DFT results

DFT (PBEsol) predicts that Sc4CSeS2 (space group P2/m) has a calculated band gap Eg of 0.00 eV.